Simulation summary

r²SCAN predicts that the (112) facet of cadmium sulfate [Cmcm] has an E_vac − E_VBM of 8.04 eV.

r2SCAN+rVV10 predicts that the (0001) facet of CdI2-type germanium diiodide [P-3m1] has an E_vac − E_VBM of 5.99 eV.

r2SCAN+rVV10 predicts that the (11-20) facet of AuSiP [R3m] has an E_vac − E_VBM of 5.69 eV.

r²SCAN gives the (001) surface of MgHgTe2 [P-4m2] an E_vac − E_VBM of 5.76 eV.

r²SCAN gives the (102) surface of Cd3ZnSe4 [I-42m] an E_vac − E_VBM of 5.94 eV.

r²SCAN gives the (102) facet of Zn3BeSe4 [I-42m] an E_vac − E_VBM of 6.04 eV.

r2SCAN+rVV10 gives the (001) facet of Bi2OTe2 [P4/nmm] an E_vac − E_VBM of 5.19 eV.

r²SCAN gives the (10-14) facet of calcite lutetium borate an E_vac − E_VBM of 6.52 eV.

r2SCAN+rVV10 predicts that the (112) facet of ordered CdTe0.5Se0.5 [P-4m2] has an E_vac − E_VBM of 5.70 eV.

r²SCAN predicts that the (001) facet of Ca2In2O5 [Pnma] has an E_vac − E_VBM of 5.60 eV.

r2SCAN+rVV10 predicts that the (021) surface of BiTeBr [Pmmn] has an E_vac − E_VBM of 5.73 eV.

r2SCAN+rVV10 gives the (100) facet of Hg2CdSe2S [Cmc2_1] an E_vac − E_VBM of 5.89 eV.

r²SCAN predicts that the (11-20) facet of ordered Cd0.8Zn0.2O [R3m] has an E_vac − E_VBM of 5.76 eV.

r2SCAN+rVV10 predicts that the (101) facet of Al2CTe [I-42d] has an E_vac − E_VBM of 4.69 eV.

r2SCAN+rVV10 gives the (101) facet of AgZnGaS3 [P2_1] an E_vac − E_VBM of 5.94 eV.

r²SCAN predicts that the (0001) facet of KVTeO6 [P-31c] has an E_vac − E_VBM of 5.66 eV.

r²SCAN predicts that the (110) surface of Tm2TeO6 [P42/mnm] (remark: 4f levels left out) has an E_vac − E_VBM of 6.70 eV.

r2SCAN+rVV10 gives the (100) facet of Cd2ZnTe3 [Imm2] an E_vac − E_VBM of 5.47 eV.

r²SCAN predicts that the (0001) surface of SmAg3Se3 [R-3] (remark: 4f levels left out) has an E_vac − E_VBM of 5.68 eV.

r2SCAN+rVV10 predicts that the (010) facet of AgMg2InS4 [Cm] has an E_vac − E_VBM of 5.84 eV.

r²SCAN predicts that the (10-1) facet of Cs2PaF7 [C2/c] has an E_vac − E_VBM of 7.71 eV.

r2SCAN+rVV10 gives the (11-20) surface of Rb3CuSe2 [R-3c] an E_vac − E_VBM of 2.70 eV.

r²SCAN gives the (0001) facet of Li3ScO3 [R-3] an E_vac − E_VBM of 4.36 eV.

r²SCAN predicts that the (11-20) facet of Cd2Ti3O8 [P6_3mc] has an E_vac − E_VBM of 7.07 eV.

r²SCAN gives the (001) facet of Cu2FeGeSe4 [I-42m] an E_vac − E_VBM of 5.15 eV.

r2SCAN+rVV10 gives the (001) surface of NaTl3Th2Te6 [C2/m] an E_vac − E_VBM of 4.41 eV.

r2SCAN+rVV10 predicts that the (110) facet of LiSi2N3 [Cmc2_1] has an E_vac − E_VBM of 5.71 eV.

r2SCAN+rVV10 predicts that the (210) facet of cubic aluminum fluoride has an E_vac − E_VBM of 9.93 eV.

r²SCAN gives the (11-1) surface of CsSb2F7 [C2/c] an E_vac − E_VBM of 7.12 eV.

r2SCAN+rVV10 predicts that the (11-20) facet of rubidium iodate [R3m] has an E_vac − E_VBM of 6.33 eV.

r2SCAN+rVV10 gives the (001) facet of thallium tetrafluoroaluminate [P4/mmm] an E_vac − E_VBM of 6.32 eV.

r²SCAN predicts that the (110) facet of potassium trisulfide [Cmc2_1] has an E_vac − E_VBM of 4.01 eV.